Computed values

Ge2 Hf3 Ni4 Si2 (space group Immm, no. 71) by PET-OMat-S (machine-learned potential) => elastic Debye temperature 402.2 K
Ag1 As2 Cu1 Ga4 Te4 (space group C222, no. 21) by optPBE-vdW => elastic Debye temperature 216.4 K
LaY3Ni4O10 (space group Pm) by r2SCAN meta-GGA => elastic Debye temperature 479.0 K
Ge2 Pd1 Pt3 (space group Pmc2₁, no. 26) by r2SCAN meta-GGA => elastic Debye temperature 212.6 K
Hf2Nb3TiC6 (space group C2/m) by DFT (PBEsol) => elastic Debye temperature 693.4 K
N1 Ta1 V1 (space group Cm, no. 8) by MACE-MPA-0 (machine-learned potential) => elastic Debye temperature 407.6 K
LaAl (space group Cmcm) by r2SCAN meta-GGA => elastic Debye temperature 289.7 K
Ba1 Co1 O8 Te2 (space group C2/m, no. 12) by DFT (PBEsol) => elastic Debye temperature 253.3 K
La1 Lu3 N6 Y2 (space group C2/m, no. 12) by r2SCAN meta-GGA => elastic Debye temperature 499.3 K
Sr2ScZrO6 (space group P21/c) by DFT (PBEsol) => elastic Debye temperature 508.9 K
InCuHfS3 (space group P21/m) by PET-OMat-S (machine-learned potential) => elastic Debye temperature 223.7 K
As2 In5 P2 Sb1 (space group Cm, no. 8) by MACE-MPA-0 (machine-learned potential) => elastic Debye temperature 222.5 K
SnPbHgO2Cl2 (space group Cm) by MACE-MPA-0 (machine-learned potential) => elastic Debye temperature 147.3 K
Ag1 Ca1 N1 Rh1 Sr1 (space group Pmmm, no. 47) by MACE-MPA-0 (machine-learned potential) => elastic Debye temperature 276.8 K
RhPtAl2 (space group P4/mmm) by SOGGA => elastic Debye temperature 424.1 K
Fe1 Hf2 Ni6 (space group C2/m, no. 12) by MACE-MPA-0 (machine-learned potential) => elastic Debye temperature 370.6 K
Co5 P2 Sr1 (space group Immm, no. 71) by PET-OMat-S (machine-learned potential) => elastic Debye temperature 463.6 K
Ti2CPb (space group C2/m) by HSE12s => elastic Debye temperature 351.6 K
Ag3 Co3 Ni2 (space group Cmmm, no. 65) by PET-OMat-S (machine-learned potential) => elastic Debye temperature 323.1 K
Mg2 O2 S3 Zn3 (space group P1, no. 1) by HSE06 hybrid DFT => elastic Debye temperature 396.3 K
Ru3 Sb2 Ti2 (space group R3m, no. 160) by DFT (PBEsol) => elastic Debye temperature 407.1 K
Mg1 Rb2 Sn1 Te4 (space group I-42m, no. 121) by DFT (PBEsol) => elastic Debye temperature 147.2 K
V2Ti2O7 (space group P-1) by DFT (PBEsol) => elastic Debye temperature 522.8 K
Cr1 Mn1 Ni4 (space group Amm2, no. 38) by MEAM (force field) => elastic Debye temperature 427.8 K